Calculated properties

Compound & Symmetry & System & Functional & Result \\
\hline
InNiRuZr(110) surface & No. 216 & 4.5-Å-thick slab & BEEF-vdW & density of electronic states g(E) within roughly 0.2 eV on either side of the Fermi level 0.571 states/eV per atom \\
MgNNi(110) surface & No. 123 & 11.0-Å-thick slab & PBEsol & density of electronic states g(E) within roughly 0.2 eV on either side of the Fermi level 0.588 states/eV per atom; spin polarization ratio near the Fermi energy -1.55 % \\
B$_{3}$Ti$_{2}$ & No. 15 & boron-site aluminum (AlB) (site 3 of 3), on 1 of 30 sublattice sites & HSE12 & density of electronic states g(E) within roughly 0.4 eV on either side of the Fermi level 0.192 states/eV per atom \\
Al$_{3}$Pd$_{4}$Ti & No. 166 & aluminum-site zinc (ZnAl) (site 1 of 2), on 1 of 12 sublattice sites & r2SCAN & substitutional energy 0.6 eV \\
NbSeSi & No. 129 & 2D sheet, 1-layer & HSE06+D3(BJ) & density of electronic states g(E) within roughly 0.2 eV on either side of the Fermi level 0.293 states/eV per atom \\
BaIrIn2 & Cmcm & (110) surface, 8.2 Å film & HSEsol+SOC & density of electronic states g(E) within roughly 0.2 eV on either side of the Fermi level 0.569 states/eV per atom \\
Ba$_{4}$Mg$_{5}$Y(110) surface & No. 123 & 8.7-Å-thick slab & PET-OMat-S (machine-learned potential) & E$_{surf}$ 0.4 J m-2 \\
C$_{8}$Nb$_{3}$Si$_{5}$ & No. 156 & - & LDA & density of electronic states g(E) within roughly 0.4 eV on either side of the Fermi level 0.354 states/eV per atom \\
InS$_{3}$Sb & No. 12 & - & r2SCAN+D3(BJ)-ATM & average electron effective mass 0.47 m_0 \\
Bi$_{2}$MnO$_{6}$Zn & No. 146 & neutral antisite zinc on the bismuth sublattice (ZnBi) (site 1 of 2), 30-atom host supercell & r2SCAN+rVV10 & total magnetization of the cell 8 μB; largest atomic spin magnetic moment 2.616 μB \\
LiNa$_{2}$PSe$_{4}$ & No. 82 & - & AM05 & computed minimum direct band gap 1.724 eV \\
SnTi$_{2}$(001) surface & No. 63 & 4.4-Å-thick slab & r2SCAN & E$_{vac}$ − E$_{F}$ 4.1 eV \\